Computed values

Task: estimate the r²SCAN result for FeIrNi2 (#25).
Answer: calculated band gap 0.00 eV

Q: What does PBE give for ScCu2InS4 (#82) ((100) plane strained biaxially by +0.75%)?
A: The calculated band gap is 1.22 eV.

Task: estimate the rVV10 result for ordered W0.25Mo0.75O3 (#6) (+2% axial strain along [100] at fixed cross-section).
Answer: calculated band gap 1.78 eV

Q: What does r2SCAN+rVV10 give for ordered InSe0.5S0.5 (#156) (3 GPa)?
A: The calculated band gap is 1.02 eV.